[r²SCAN] Sr2Rh2As (C2/c, no. 15): interband ε2 at 3 eV = 9.9, interband ε2 at 5 eV = 4.8
[r²SCAN] YAl2 (P63/mmc, no. 194): interband ε2 at 3 eV = 19, interband ε2 at 5 eV = 7.9
[r²SCAN] ScZr2Au6 (C2/m, no. 12): interband ε2 at 0.5 eV = 46, interband ε2 at 0.75 eV = 33, interband ε2 at 1 eV = 23, interband ε2 at 1.25 eV = 20, interband ε2 at 1.5 eV = 19, interband ε2 at 2 eV = 20
[r²SCAN] V3Cr2Au (P4/mmm): interband ε2 at 0.5 eV = 54, interband ε2 at 0.75 eV = 38, interband ε2 at 1 eV = 37, interband ε2 at 1.25 eV = 32, interband ε2 at 1.5 eV = 31, interband ε2 at 2 eV = 26
[r²SCAN] Pd4Cu (I4/mmm, no. 139): interband ε2 at 3 eV = 9.5, interband ε2 at 5 eV = 5.4
[r²SCAN] Zn7Ga5 (C2/m, no. 12): interband ε2 at 3 eV = 8.6, interband ε2 at 5 eV = 1.4
[r²SCAN] BaIn7 (P4/mmm, no. 123): interband ε2 at 0.5 eV = 86, interband ε2 at 0.75 eV = 45, interband ε2 at 1 eV = 28, interband ε2 at 1.25 eV = 24, interband ε2 at 1.5 eV = 25, interband ε2 at 2 eV = 27
[r²SCAN] Cu8AuAl2 (C2/m, no. 12): interband ε2 at 3 eV = 9.9, interband ε2 at 5 eV = 6.0
[r²SCAN] LaPd2PtSi (P4mm, no. 99): interband ε2 at 3 eV = 13, interband ε2 at 5 eV = 6.2
[r²SCAN] BaMg11 (I41/amd, no. 141): interband ε2 at 3 eV = 4.2, interband ε2 at 5 eV = 1.0
[r²SCAN] Cr3Ni5 (Cmmm): interband ε2 at 0.5 eV = 93, interband ε2 at 0.75 eV = 59, interband ε2 at 1 eV = 43, interband ε2 at 1.25 eV = 36, interband ε2 at 1.5 eV = 29, interband ε2 at 2 eV = 30
[r²SCAN+rVV10] La5SbSe4 (I4/mmm, no. 139): interband ε2 at 0.5 eV = 20, interband ε2 at 0.75 eV = 5.3, interband ε2 at 1 eV = 3.0, interband ε2 at 1.25 eV = 2.3, interband ε2 at 1.5 eV = 2.6, interband ε2 at 2 eV = 3.6
[r²SCAN] LiSr2Pt4Si3 (P-4m2, no. 115): interband ε2 at 3 eV = 7.8, interband ε2 at 5 eV = 5.3
[r²SCAN] Hf2Pd9Pt (P4/mmm, no. 123): interband ε2 at 0.5 eV = 46, interband ε2 at 0.75 eV = 34, interband ε2 at 1 eV = 29, interband ε2 at 1.25 eV = 31, interband ε2 at 1.5 eV = 26, interband ε2 at 2 eV = 32
[r²SCAN] Fe3Se4 (C2/m, no. 12): interband ε2 at 0.5 eV = 38, interband ε2 at 0.75 eV = 16, interband ε2 at 1 eV = 18, interband ε2 at 1.25 eV = 15, interband ε2 at 1.5 eV = 13, interband ε2 at 2 eV = 13
[r²SCAN] Ba3Zn2Sn2 (C2/m, no. 12): interband ε2 at 3 eV = 11, interband ε2 at 5 eV = 5.7